{"compound": "NiZn2", "space_group": "Cmcm", "method": "DFT-r2SCAN", "resistivity–mean free path product along the worst axis [×10⁻¹⁶ Ω m²]": 14.6}
{"compound": "Mn₄MgS₈", "space_group": "R3̄m", "method": "DFT-r2SCAN", "resistivity–mean free path product along the worst axis [×10⁻¹⁶ Ω m²]": 116, "degree of transport spin polarisation [%]": 7}
{"compound": "Zr (zirconium)", "space_group": "P6₃/mmc", "method": "DFT-r2SCAN", "resistivity–mean free path product along the worst axis [×10⁻¹⁶ Ω m²]": 9.92}
{"compound": "Sn₂Ir₃Zr₂", "space_group": "R3m", "method": "DFT-r2SCAN", "resistivity–mean free path product along the worst axis [×10⁻¹⁶ Ω m²]": 34.6, "degree of transport spin polarisation [%]": 98}
{"compound": "Mn₂ZrSi₂", "space_group": "I4/mmm", "method": "DFT-r2SCAN", "resistivity–mean free path product along the worst axis [×10⁻¹⁶ Ω m²]": 16.4, "degree of transport spin polarisation [%]": 42}
{"compound": "La4Ag3O4S4", "space_group": "I-42m", "method": "DFT-r2SCAN", "resistivity–mean free path product along the worst axis [×10⁻¹⁶ Ω m²]": 199}
{"compound": "MgLaSr₂", "space_group": "P4mm", "method": "DFT-r2SCAN", "resistivity–mean free path product along the worst axis [×10⁻¹⁶ Ω m²]": 164, "degree of transport spin polarisation [%]": -16}
{"compound": "YMg6Zn2", "space_group": "P4/mmm", "method": "DFT-r2SCAN", "resistivity–mean free path product along the worst axis [×10⁻¹⁶ Ω m²]": 14.7}
{"compound": "Np₂PdNaS₄", "space_group": "Cmcm", "method": "DFT-r2SCAN", "resistivity–mean free path product along the worst axis [×10⁻¹⁶ Ω m²]": 578, "degree of transport spin polarisation [%]": 87}
{"compound": "PtSr₂P", "space_group": "P2₁/m", "method": "r²SCAN+rVV10", "resistivity–mean free path product along the worst axis [×10⁻¹⁶ Ω m²]": 67.6}
{"compound": "SnAlPd₂Sr", "space_group": "P4/nmm", "method": "DFT-r2SCAN", "resistivity–mean free path product along the worst axis [×10⁻¹⁶ Ω m²]": 19.5}
{"compound": "Sn₇Ag₄Ca₃", "space_group": "C2/m", "method": "DFT-r2SCAN", "resistivity–mean free path product along the worst axis [×10⁻¹⁶ Ω m²]": 38.4}
{"compound": "IrFeO₄", "space_group": "P2/c", "method": "r²SCAN+U", "resistivity–mean free path product along the worst axis [×10⁻¹⁶ Ω m²]": 54.0, "degree of transport spin polarisation [%]": 43}
{"compound": "Sr5Ga2", "space_group": "Ibam", "method": "DFT-r2SCAN", "resistivity–mean free path product along the worst axis [×10⁻¹⁶ Ω m²]": 684}
{"compound": "Sc5PdZn4", "space_group": "P4/mmm", "method": "DFT-r2SCAN", "resistivity–mean free path product along the worst axis [×10⁻¹⁶ Ω m²]": 16.6}
{"compound": "Cu₂RhSc", "space_group": "I4/mmm", "method": "DFT-r2SCAN", "resistivity–mean free path product along the worst axis [×10⁻¹⁶ Ω m²]": 21.6}
{"compound": "Y6PdAs2Se3", "space_group": "C2/m", "method": "DFT-r2SCAN", "resistivity–mean free path product along the worst axis [×10⁻¹⁶ Ω m²]": 41.7}
{"compound": "CuAg2Zn3", "space_group": "Cmmm", "method": "DFT-r2SCAN", "resistivity–mean free path product along the worst axis [×10⁻¹⁶ Ω m²]": 12.2}
{"compound": "CdHo₂Ge₂", "space_group": "P4/mbm", "method": "DFT-r2SCAN", "resistivity–mean free path product along the worst axis [×10⁻¹⁶ Ω m²]": 40.2}
{"compound": "ZrN (zirconium nitride)", "space_group": "P6₃/mmc", "method": "DFT-r2SCAN", "resistivity–mean free path product along the worst axis [×10⁻¹⁶ Ω m²]": 29.7}
{"compound": "Ru₃U₂Si₅", "space_group": "C2/c", "method": "DFT-r2SCAN", "resistivity–mean free path product along the worst axis [×10⁻¹⁶ Ω m²]": 59.4}
{"compound": "GaAu₃Pd₁₂", "space_group": "P4/mmm", "method": "DFT-r2SCAN", "resistivity–mean free path product along the worst axis [×10⁻¹⁶ Ω m²]": 9.76, "degree of transport spin polarisation [%]": 4}
{"compound": "Ga₃Pr₅", "space_group": "I4/mcm", "method": "DFT-r2SCAN", "resistivity–mean free path product along the worst axis [×10⁻¹⁶ Ω m²]": 39.2, "degree of transport spin polarisation [%]": 6}
{"compound": "La2Cu6P5", "space_group": "I4/mmm", "method": "DFT-r2SCAN", "resistivity–mean free path product along the worst axis [×10⁻¹⁶ Ω m²]": 19.7}